Simulation summary

Ta7Ir [Im-3m] was studied in HSE12s, where its calculated band gap equals 0.00 eV.

Cr4N3 [I4/mmm] was studied in SevenNet-0 (machine-learned potential), where its cell volume per atom equals 9.0 Å³ per atom.

Ta5Al [Cmmm] was studied in DFT (r2SCAN), where its first-shell Ta bond distance (max.) equals 3.443 Å.

TaFeGa5 [P4/mmm] ((001) in-plane biaxial strain of -2.25%, no out-of-plane cell relaxation) was studied in DFT (r2SCAN) (remark: doubtful: the k-mesh, or the interpolation on it, may be too coarse), where its D(E) averaged from about 0.2 eV below to about 0.2 eV above EF equals 0.419 states/eV per atom.

Within PET-OMAD-S (machine-learned potential), NaRhS2 [R3m] is found to have a lowest ω_opt(Γ) (< 0 if imaginary) of 121.0 cm⁻¹.

Within DFT (PBEsol), MnPd5Sb [P4/mmm] (remark: without LO-TO splitting) is found to have a highest phonon wavenumber at q = 0 (without LO–TO splitting) of 227 cm⁻¹.

Within hybrid DFT (HSE06), U2PN2 [I4/mmm] is found to have a formation energy from the elements of -1.40 eV atom⁻¹.

BaCaPBr [R-3m] was studied in DFT (PBEsol), where its cell volume per atom equals 32.5 Å³ per atom.

Within r2SCAN+rVV10, Sc2SeTe2 [R3m] ((0001) in-plane biaxial strain of +2.4%, no out-of-plane cell relaxation) is found to have a hole effective mass (harmonic mean over directions) of 0.606 m₀, an energy difference ΔE with respect to the unstrained lattice of 10.00 meV per atom and a direction-averaged in-plane stress σip (positive for tension) of 2.362 GPa.

Within MACE-MPA-0 (machine-learned potential), Sc2InO [R-3m] is found to have an arithmetic mean of the Voigt and Reuss shear moduli of 51.52 GPa, a VRH Young's modulus of 131.7 GPa, an elastic stiffness c11 of 182.2 GPa, an elastic stiffness c12 of 74.01 GPa, an elastic stiffness c13 of 57.27 GPa and an elastic stiffness c33 of 154.6 GPa.

Within PBE0, alpha-selenium dioxide (-2.4% [100] uniaxial strain) is found to have a strong-absorption edge at α = 10 × 10⁴ cm⁻¹ of 6.155 eV, a reflectance at 589 nm of 10.42 %, an index of refraction at 589 nm of 1.953, an imaginary part of the refractive index at 589 nm of 0.000, an index of refraction at 193 nm of 2.907 and an imaginary part of the refractive index at 193 nm of 0.429. In experiments on unstrained SeO2 (P42/mbc), the refractive index is 1.76 (at 589 nm).

Within PET-MAD-S 1.6 (machine-learned potential), Cd3ZnSSe3 [P3m1] is found to have a cell volume per atom of 26.4 Å³ per atom.

Within DFT (PBEsol), Sn3Ge2Si [P3m1] is found to have a formation energy from the elements of 0.12 eV atom⁻¹.

Within PET-OMAD-S (machine-learned potential), Ta6V2Au [Immm] is found to have a bulk modulus K of 191 GPa.

Ti2Ir2CoCuAl2 [P-4m2] (two-up, one-down spin sequence) was studied in HISS, where its calculated band gap equals 0.00 eV.

C10F8 [P21/c] was studied in rVV10, where its calculated band gap equals 2.90 eV.

Ta3Cr4 [I4/mmm] (on the lattice of Ta3Nb4) was studied in DFT (r2SCAN), where its net magnetization equals 1.06 μB/atom.

Within DFT-LDA, Ti6CSe2 [C2/m] is found to have a D(E) averaged from about 0.2 eV below to about 0.2 eV above EF of 0.697 states/eV per atom.

Ta2IrNi8 [C2/m] was studied in r2SCAN+rVV10 (remark: doubtful: it includes the strain energy of another functional's geometry), where its formation energy from the elements equals -0.23 eV atom⁻¹.

Within DFT-LDA, MnPd [P4/mmm] ((001) in-plane biaxial strain of +3%, no out-of-plane cell relaxation) (remark: not the ground state) is found to have a D(E) averaged from about 0.2 eV below to about 0.2 eV above EF of 0.640 states/eV per atom, a mean carrier speed at the Fermi energy of 4.655 10⁵ m/s, a spin polarisation near the Fermi level of -52.04 %, a largest local magnetic moment (spin contribution) of 3.724 μB, an energy difference ΔE with respect to the unstrained lattice of 26.19 meV per atom and a direction-averaged in-plane stress σip (positive for tension) of 9.280 GPa. In the lab, unstrained MnPd (CuAuI type, P4/mmm) shows an ordered moment of 4.4 μB (for Mn, 298 K, neutron diffraction).

Na3BrI2 [Cm] (Imm2-ordered) was studied in DFT (PBEsol), where its cell volume per atom equals 40.4 Å³ per atom.

TiAu6In [C2/m] was studied in DFT (r2SCAN), where its lattice constant a equals 9.162 Å, its b-axis length equals 4.130 Å, its lattice parameter c equals 8.289 Å, its ρ_calc equals 15.78 g cm⁻³, its mean NN distance equals 2.864 Å and its β (conventional cell) equals 115.6 °.

LaPt4ZnGa2 [R-3m] was studied in DFT (r2SCAN), where its ρ_calc equals 13.15 g cm⁻³, its mean NN distance equals 2.630 Å, its lattice constant a equals 4.277 Å, its lattice parameter c equals 26.88 Å and its average Zn-site bond length (8 nearest neighbors) equals 2.590 Å.

CsRbNa2SeS [Amm2] was studied in DFT (r2SCAN), where its hole effective mass (harmonic mean over directions) equals 1.319 m₀ and its energy difference ΔE with respect to the Imm2 ordered configuration equals -1.087 meV per atom.